First-principles data

Calculations on Rb$_6$Cl$_2$I$_3$Br in C2, no. 5 with DFT-PBEsol yield a V/N of 43 Å^3/atom.

Calculations on SnGe$_5$P$_6$ in Cm, no. 8 with r²SCAN+D3(BJ) yield a heat of formation of 0.0 eV per atom.

With hybrid DFT (HSE06), we obtain for PtZn$_3$ in Pmm2, no. 25 (remark: without LO-TO splitting) a maximum zone-center phonon frequency (no LO-TO splitting) of 214 1/cm.

Calculations on CaLaPb$_6$ in Fm-3m, no. 225 with DFT (LDA) (remark: doubtful) yield a formation energy referenced to the Pm-3m phases of LaPb$_3$ and CaPb$_3$ of 4.833 meV/atom.

With hybrid DFT (HSE06), we obtain for Ga$_5$AlP$_4$As$_2$ in P3m1, no. 156 (uniaxial strain ε = -1% along [11-20]) (remark: without LO-TO splitting) a maximum zone-center phonon frequency (no LO-TO splitting) of 480 1/cm.

Calculations on Y2Zr3Zn2 in R3m with DFT-PBEsol yield a calculated bandgap energy of 0.0 eV.

Calculations on LuInV$_2$O$_8$ in I-4m2, no. 119 with MS0 yield a heat of formation of -2.6 eV per atom.

Calculations on VRe in Pm-3m with hybrid DFT (HSE06) yield a DOS within ~0.2 eV of E$_F$ of 0.312 states/eV per atom and a mean Fermi speed of 4.732 10⁵ m/s.

Calculations on NbTiPd$_2$Cu$_2$Al$_2$ in P-4m2, no. 115 with MS-PBEl yield a V/N of 15 Å^3/atom.

Calculations on ZrS in P4/nmm, no. 129 ((110)-plane biaxial strain: +0.8%) with HSE12s (remark: doubtful) yield a mean Fermi speed of 4.913 10⁵ m/s.

With PET-OMat-S (machine-learned potential), we obtain for Ta2Nb3CN4 in P-6m2 a heat of formation of -1.0 eV per atom.

Calculations on AuAlS$_2$ in P3m1, no. 156 with DFT (LDA) yield a directionally averaged hole effective mass (harmonic mean) of 0.498 m₀.

Calculations on GaAlBAs$_3$ in P3m1, no. 156 ((0001)-plane biaxial strain: +3%) with DFT (r2SCAN) yield an out-of-plane strain normal to (0001) of -1.151 %.

Calculations on AgTlSnF6 in P312 with DFT-PBEsol (remark: doubtful) yield a directionally averaged hole effective mass (harmonic mean) of 8.347 m₀.

With DFT (r2SCAN), we obtain for Lu4N2O3 in C2/m a heat of formation of -2.8 eV per atom.

With vdW-DF-cx, we obtain for BaCaCu in P4/nmm, no. 129 a DOS within ~0.2 eV of E$_F$ of 1.007 states/eV per atom.